Task: estimate the WC result for CoSi₂ (P-3m1).
Answer: calculated Eg 0.00 eV